Calculated properties

Calculations on Sc-doped wurtzite AlN with Sc on 25% of cation sites ((0001) epitaxial film, +2% biaxial strain, alloy modeled by one Al36Sc12N48 SQS, polarization reversal of 48 formula units along the lowest path found without constraints) with PBEsol (remark: not checked against measurements) yield an energy barrier to polarisation reversal, ΔEb of 60.0 meV per formula unit.
Calculations on the anatase modification of TiO2 ((001) film strained 50% of the way to the lattice of SrVO3, space group I41/amd, the ideal anatase cell's axes a ≤ b) with LDA (remark: the same calculation in PBEsol on the r2SCAN+rVV10 structure missed its lab check) yield a clamped-ion permittivity ε∞,a of 6.91, an ε∞ along b of 6.91 and a c-axis electronic dielectric constant of 6.32.
Calculations on the coherent twin interface on the (111) plane in ScAl3 in Pm-3m, cubic (2% in-plane biaxial compression) with LDA on r2SCAN geometries (remark: not checked against measurements) yield a fault energy per unit area of 121 mJ/m².
With r2SCAN+rVV10, we obtain for one Rh atom on free-standing monolayer h-BN with a four-atom hole (one N and its three neighbours) whose 6 rim atoms are replaced by O (at the transition state for passing through) a deformation energy of the sheet of 0.18 eV.
With LAK on r2SCAN geometries, we obtain for an In atom (bonded to 5 O at 2.03 to 2.27 Å) in amorphous In-Zn mixed oxide with a molar In-to-Zn ratio of 1:5 (pristine structure from quench run 1) (remark: such values missed their lab check, which had only other elements; a learned potential made the glass) a ¹¹⁵In quadrupolar coupling constant C_Q of -318 MHz.
With B3LYP-D4/C-PCM with no outer waters, we obtain for Ta(O2)2(OH)3²⁻ (aq) (distorted pentagonal bipyramidal, singlet, ligand bound by 4 O; ligand, in any protonation state: peroxide) a distance from the tantalum center to the ligand's closest coordinating oxygen of 2.001 Å, a longest bond length from Ta to the ligand's O of 2.050 Å, a shortest distance from Ta to a coordinated hydroxide oxygen of 2.006 Å and a length of the longest tantalum–hydroxide bond of 2.060 Å.
With LAK on r2SCAN geometries, we obtain for an H atom (neighbours Zn at 1.54 Å (which has 3 O), In at 2.31 Å (6 O); nearest O at 2.47 and 2.55 Å) at an O vacancy holding one H (charge 0; as H on metal; the missing O was bonded to 2 In and 1 Zn; nearest metals In at 1.8 Å, In at 1.9 Å, Zn at 2.2 Å, Zn at 2.5 Å and In at 3.5 Å) in low-density amorphous InGaZnO4 (5.24 g/cm³) (remark: not checked against measurements; a learned potential made the glass; this form is never the stable one in HSE06) a one-third of the trace of the ¹H hyperfine tensor of 8 MHz, a smallest-magnitude eigenvalue of the ¹H hyperfine matrix of 7.1 MHz, a principal ¹H hyperfine coupling constant of intermediate magnitude of 7.5 MHz and a largest-magnitude eigenvalue of the ¹H hyperfine matrix of 9.3 MHz.
Calculations on an O atom (bonded to 1 In, 1 Ga and 1 Zn at 1.82 to 2.09 Å) in amorphous mixed oxide of indium, gallium and zinc in the atomic proportions 2:1:1 (pristine structure from quench run 1) with r2SCAN with semicore states (remark: such values missed their lab check; a learned potential made the glass) yield a ¹⁷O quadrupolar coupling constant C_Q of 5.57 MHz.
Calculations on Ti_{i} in B-Ta2O5 in C2/c, monoclinic with HSE06 (remark: a lower state may be missing; a further charge may be stable; this method missed its lab check) yield a maximum stable charge state of 4 e.
With HSE06-D3(BJ)//r2SCAN+rVV10 with a CCSD(T) cluster correction, we obtain for the etch step (*Ge)(*Si)SiF2 + HF(g) → (*Ge)SiF3 + *SiH (HF breaking the Si-Si back bond; once the site has reacted with 1 F2) on fluorine-passivated Si0.5Ge0.5(100)-2×1 surface with a single F bonded to every dimer atom (at the Si that starts bonded to F at 1.59, F at 1.59, Si at 2.34 and Ge at 2.38 Å, whose 2.34 Å bond breaks, 1.22 nm² cell) (remark: r2SCAN+rVV10 missed its lab check on barriers; one random arrangement of the alloy) an E(TS) − E(adsorbed reactants) of 1.77 eV, a transition-state energy minus the sum of the isolated reactant energies of 1.40 eV and an Ea,rev of 2.65 eV.
Calculations on H⁻ production by DEA to gas-phase HfH3(SH) with HfH2(SH) as the neutral fragment with ωB97M-V//ωB97X-D3(BJ) (remark: not checked against measurements) yield a thermochemical reaction threshold ΔE(0 K) of 2.61 eV.
Calculations on Mo–O bond cleavage in MoO2(OH)-OMoO2OH (a cluster model of MoO3) by H2SO4 in aqueous solution (route starting with metal binding of the new group, in 1 M pre-associated etchant with 3 extra explicit solvent waters) with LC-ωPBE-D3(BJ)/SMD//B3LYP-D4 (remark: this method missed its lab check; rough, as its top isn't a saddle; the metal has fewer neighbors than in many solids, so may react far more easily than its film; the metal may hold too few waters; ωB97M-V's barriers on metals are below measured ones; forms with a further bridge, which can be much lower, were left out) yield a maximum Gibbs energy rise from the reactants or any minimum to a later transition state at 25 °C of 45.5 kJ/mol and a log10 of the Eyring rate constant per bond (s⁻¹) at 25 °C and 1 M preassociated etchant of 4.8.
Calculations on a-In-Ga-Zn-O (In:Ga:Zn = 4:2:3) containing an O_i defect (charge -1, with O bonded to Zn at 2.03 Å, In at 2.18 Å, In at 2.43 Å, In at 2.65 Å) with r²SCAN (remark: a learned potential made the glass) yield a QTAIM charge of that O atom of -0.97 e.
With PBEsol + Boltzmann transport, we obtain for hcp Re in P63/mmc (remark: the lattice has imaginary phonons at 295 K in one or more functionals) an electron-phonon resistivity at 373 K along [100] of 18.0 μΩ-cm, an electron-phonon resistivity at 373 K along [001] of 12.6 μΩ-cm and a directionally averaged electron-phonon resistivity at 373 K of 15.8 μΩ-cm.
Calculations on missing O atom near the interface of amorphous HfO2 with amorphous InGaZn4O7 (4.0 Å deep in the a-InGaZn4O7 layer measured from interface 1, bonded to 1 In and 3 Zn) with HSE06 (remark: one site in one model; the glass itself may hold the carrier; a nearby site is lower; a lower state of another sort isn't counted; not converged with the cell's size; a lower structure may be missing; this method missed its lab check) yield an Et − Ev (+2/0), a-InGaZn4O7 of 2.44 eV, a (+2/0) charge transition level below the CBM of amorphous InGaZn4O7 of 0.03 eV, an Et − Ev (+2/0), a-HfO2 of 2.13 eV and a (+2/0) charge transition level below the CBM of amorphous HfO2 of 3.42 eV.
With PBEsol + Landauer transport, we obtain for the Σ19 (532)[-111] symmetric tilt grain boundary in fcc Au (remark: the same calculation in r2SCAN missed its lab check) a specific resistance of 0.270 fΩ m², a mean reflection coefficient for electrons of 19.0 % and a ballistic Landauer conductance per unit area of 0.7050 ×10¹⁵ S/m².
With PBEsol + dilute-defect thermodynamics, we obtain for Ta_{i} in Ta2Si in I4/mcm, tetragonal (in an interstitial hole (non-split), lowest formation energy among the sites found) (remark: not checked against measurements) an effective defect formation energy E_f,eff from the local Arrhenius slope of concentration at 300 °C, stoichiometric compound of 7.77 eV, an apparent activation energy of defect formation at 300 °C for a 0.2 at.% Si excess of 8.60 eV and an apparent activation energy of defect formation at 300 °C for a 0.2 at.% Ta excess of 6.67 eV.
With HSE06, we obtain for Pt_{Si} in 4H-SiC in P6_3mc, hexagonal (Si(h) site, total magnetization 3 μ_B (q = -1) and 2 μ_B (q = -2)) a ΔQ in the one-dimensional configuration coordinate diagram (-1/-2) of 0.77 amu^½ Å and a maximum atomic displacement between charge states -1 and -2 of 0.08 Å.
Calculations on Se_{Ge} in Ge (total spin moment of 0 μB in the +2 charge state and 1 μB in the +1 charge state) with r2SCAN + one-dimensional multiphonon theory with HSE06 coupling (remark: other routes probably dominate; such values missed their lab check badly, and real capture can be far faster) yield a direct multiphonon hole capture cross-section at 300 K, charge state +1 of 8.5e-21 cm².
With ωB97M-V//ωB97X-D3(BJ), we obtain for the gas-phase dissociation SiEt(OMe)2⁺ → Si(OMe)2⁺ + C2H5 (remark: not checked against measurements) an E_diss at 0 K of 4.24 eV.
With r2SCAN + Landauer transport, we obtain for the Mo/O/Mo sandwich with bcc (110) leads and an O coverage of 55.2 atoms/nm² (written bottom/top, parallel close-packed rows) (remark: this method missed its lab check on sharp joins of pure metals; an idealized interface; a lower structure may exist) a specific resistance of 16.9 fΩ m², a mean reflection coefficient for electrons of 95.1 % and a ballistic Landauer conductance per unit area of 0.05640 ×10¹⁵ S/m².
Calculations on an In atom (bonded to 5 O; to 6 O without the defect; 3.09 Å from the defect) at interstitial H (charge +1; as a hydroxyl; nearest metals Ga at 2.4 Å, In at 2.6 Å, In at 2.9 Å, In at 2.9 Å and In at 3.1 Å) in amorphous mixed oxide of indium, gallium and zinc in the atomic proportions 3:2:1 with r²SCAN (remark: not checked against measurements; a learned potential made the glass; includes a lasting rearrangement of the glass; without the cell's charged background, about 0.2 eV higher per unit of positive charge; with the core hole its sign may differ) yield an initial-state indium 1s core-electron binding energy minus its mean value in the film without defects of -0.05 eV and a defect-induced initial-state shift in the In 1s binding energy of the same atom of -0.15 eV.
With optB86b-vdW, we obtain for a 180°-twisted (antiparallel) PtS2 bilayer whose stacking slides from AbC AcB to AbC BaC (-2% in-plane biaxial strain, sites labeled bottom to top, uppercase for anions and lowercase for cations) (remark: not checked against measurements; sensitive to the choice of valence shells) an interlayer BE of 22.98 meV/Å², an energy barrier to lateral sliding of the layers of 21.73 meV per unit cell, an interlayer slip barrier per unit interface area of 2.081 meV/Å² and a critical shear stress for interlayer sliding of 529 MPa.
With ωB97M-V//ωB97X-D3(BJ), we obtain for the gas-phase ion-pair formation e⁻ + InCl2(OEt) → InCl(OEt)⁺ + Cl⁻ + e⁻ (remark: not checked against measurements) a thermochemical reaction threshold ΔE(0 K) of 7.69 eV.